Q: What does rev-vdW-DF2 give for ring-opening reaction of cyclo[CCCH(O)CHCHCH]* to adsorbed CHCHCHCCCHO over Mo(110)?
A: The breaking C–C bond length in the transition state is 1.95 Å, the magnitude of the imaginary vibrational wavenumber at the saddle point, slab kept rigid is 447 cm-1, the transition-state net Bader charge of the adsorbate is -2.35 e and the ZPVE correction to the forward barrier height is -0.12 eV.